Q: What does HISS give for C on O's site next to a vacancy of O in beta-Ga2O3 in C2/m (on the O site with 3 Ga neighbours at a mean 1.91 Å and the O site with 4 Ga neighbours at a mean 2.01 Å, net spin 0 μB at charge +2 and 1 μB at charge +1, in a metastable form at charge +2) (remark: one charge is never the lowest (negative U); the host also self-traps holes; such barriers missed their lab check, and real ones can be far lower)?
A: The classical hole capture barrier at charge +1 from the configuration coordinate diagram is 0.51 eV and the non-radiative hole-capture barrier by Marcus theory, starting from charge state +1 is 0.47 eV.

Task: estimate the r2SCAN result for Al on C's site in 4H-SiC in P63mc (on the quasi-cubic site of C, net spin 0 μB at charge +5 and 1 μB at charge +4) (remark: it has rearranged away from the named sites; an unsure charge correction; one charge would lose its carrier to a band; such barriers missed their lab check, and real ones can be far lower).
Answer: classical hole capture barrier at charge +4 from the configuration coordinate diagram 0.34 eV and non-radiative hole-capture barrier by Marcus theory, starting from charge state +4 0.34 eV

Q: What does HISS give for Ca on Hf's site next to a vacancy of O in monoclinic HfO2 in P21/c (on the O site with 3 Hf neighbours at a mean 2.08 Å, net spin 0 μB at charge +2 and 1 μB at charge +1, in a metastable form at charge +2) (remark: may be a broken-symmetry spin state; one charge is never the lowest (negative U); the host also self-traps holes; from an extrapolated curve; such barriers missed their lab check, and real ones can be far lower)?
A: The classical hole capture barrier at charge +1 from the configuration coordinate diagram is 0.07 eV and the non-radiative hole-capture barrier by Marcus theory, starting from charge state +1 is 0.07 eV.

Q: What does HSE06 give for interstitial Si (Si_i) in diamond cubic Si in Fd-3m, No. 227 (N↑ − N↓ equivalent to 1 μB at q = +1 and 0 μB at q = 0, higher-lying local minimum at q = 0) (remark: one charge is never the lowest (negative U); one vibration describes it poorly; from an extrapolated curve; such barriers missed their lab check, and real ones can be far lower)?
A: The classical e⁻ capture barrier (CCD curve crossing, q_initial = +1) is 0.13 eV and the classical hole capture barrier at charge 0 from the configuration coordinate diagram is 0.05 eV.

Q: What does DD-r2SCAN give for a pair made of a substitutional Ge impurity at the Al site and a vacant N site (GeAl–VN) in wurtzite AlN in P63mc, No. 186 (total magnetization (μB): 0 for q = +2, 1 for q = +1) (remark: from an extrapolated curve; such barriers missed their lab check, and real ones can be far lower)?
A: The classical e⁻ capture barrier (CCD curve crossing, q_initial = +2) is 1.34 eV.

Task: estimate the HISS result for a substitutional Ni impurity at the La site (NiLa) in hexagonal La2O3 (N↑ − N↓ equivalent to 2 μB at q = -1 and 1 μB at q = -2, higher-lying local minimum at q = -2) (remark: it has rearranged away from the named sites; one vibration describes it poorly; such barriers missed their lab check, and real ones can be far lower).
Answer: classical e⁻ capture barrier (CCD curve crossing, q_initial = -1) 0.00 eV and Marcus barrier height for electron trapping at the defect with charge -1 0.00 eV

Q: What does HISS give for La on Al's site next to a vacancy of O in alpha-Al2O3 in R-3c (net spin 0 μB at charge +2 and 1 μB at charge +1, in a metastable form at charge +1) (remark: such barriers missed their lab check, and real ones can be far lower)?
A: The classical e⁻ capture barrier (CCD curve crossing, q_initial = +2) is 1.64 eV, the Marcus barrier height for electron trapping at the defect with charge +2 is 1.37 eV, the classical hole capture barrier at charge +1 from the configuration coordinate diagram is 2.12 eV and the non-radiative hole-capture barrier by Marcus theory, starting from charge state +1 is 2.00 eV.